[GGA-PBEsol] alpha-cristobalite SiO2 (101) surface carrying 4.9 × 10¹⁴ single silanols/cm², band of the Si-O stretch of OH bonded to Si (mixed with the motion of the slab's own bonds; the lower in wavenumber of 2 such; one mode per cell) at the reacting site after the step O-Hf(C5H5)(NMe2)2* → O-HfH(C5H5)(NMe2)* + MeN=CH2 (earlier: HfCp(NMe2)3 binds at O-H and loses NMe2 as HNMe2), 1.6 nm² cell (remark: not checked against measurements; the product may have lower forms): per-cell infrared absorption intensity for light polarized normal to the surface = 46 km/mol